Task: estimate the SOGGA result for As4O2SeS3 (Cm) (remark: doubtful: it includes the strain energy of another functional's geometry).
Answer: energy of mixing from As2OS2 and As2OSe2 in the C2/m structure 3.367 meV/atom

Q: What does SevenNet-0+D3(BJ) (machine-learned potential) give for As4O2Se3S (Cm) (remark: doubtful: the cell and its end members may not have kept one structure)?
A: The energy of mixing from As2OS2 and As2OSe2 in the C2/m structure is 5.833 meV/atom.